DFT results

## HfSiO₄ in the amorphous state, reaction Hf-O + NH3 → Hf-NH2 + H-O of one molecule with one Hf-O bond, at one 2.07 Å bond picked as typical, with the attacked Hf bonded to 6 O, and the leaving O to 1 Si and 2 Hf at angles of 100° and 141° to the bond, in the product
r2SCAN+rVV10 results
remark: a learned potential made the glass; other bonds change too; the attacked bond doesn't fully break
Bader atomic charge Q of the attacked hafnium centre: 2.67 e
partial charge (Bader) on the leaving O: -1.40 e
q_Bader(N of the molecule): -1.39 e
net atomic charge of the transferred H from Bader analysis: 0.66 e

## amorphous HfO2, reaction Hf-O + HBr → Hf-Br + H-O of one molecule with one Hf-O bond, at one 2.12 Å bond picked as typical, with the attacked Hf bonded to 6 O, and the leaving O to 4 Hf at angles of 89°, 102° and 137° to the bond, before the molecule comes
r2SCAN+rVV10 results
remark: a learned potential made the glass
Bader atomic charge Q of the attacked hafnium centre: 2.63 e
partial charge (Bader) on the leaving O: -1.33 e

## Hf₂Si₂O₅N₂ in the amorphous state, reaction Hf-O + H2O → Hf-OH + H-O of one molecule with one Hf-O bond, at one 2.11 Å bond picked as typical, with the attacked Hf bonded to 4 O and 2 N, and the leaving O to 1 Si and 2 Hf at angles of 97° and 100° to the bond, at the transition state
r2SCAN+rVV10 results
remark: a learned potential made the glass; other bonds change too; the attacked bond doesn't fully break; a higher saddle may lie on the way
Bader atomic charge Q of the attacked hafnium centre: 2.53 e
partial charge (Bader) on the leaving O: -1.45 e
q_Bader(O of the molecule): -1.34 e
net atomic charge of the transferred H from Bader analysis: 0.62 e